| formula | symmetry | case | method | bulk modulus B_0 [GPa] |
|---|---|---|---|---|
| FeIr3 | Pm-3m | on the lattice of UIr3 | PBEsol | 123 |